formula, case, method, Ir-Cl distance (breaking bond) [Å], Ir-Cl Mayer bond order (breaking bond), H-I distance (breaking bond) [Å], H-I Mayer bond order (breaking bond), Ir-I distance (forming bond) [Å], Ir-I Mayer bond order (forming bond)
activated complex in the gas-phase protolytic reaction between IrCl(CO)3 and HI that yields IrI(CO)3 and HCl, singlet path, ωB97X-D3(BJ), 2.46, 0.49, 1.98, 0.42, 2.80, 0.41